Crystal, Case, Functional, Result
gaseous CrCpF, name: (cyclopentadienyl)fluorochromium, ωB97M-V//ωB97X-D3(BJ), lowest-energy spin multiplicity 5
gaseous Re(C2H5)Cl4, -, ωB97M-V//ωB97X-V, 2S+1 (ground state) 3
gaseous Ru(CH3O)F4, -, ωB97M-V//ωB97X-D3(BJ), 2S+1 (ground state) 4